Crystal & Symmetry & Theory & Longitudinal speed of sound in a polycrystal [km/s] & Transverse speed of sound in a polycrystal [km/s] & Elastic Debye temperature [K] \\
\hline
monoclinic BaH8PdPtSr & Cm & GGA-PBEsol & 3.241 & 1.698 & 242.4 \\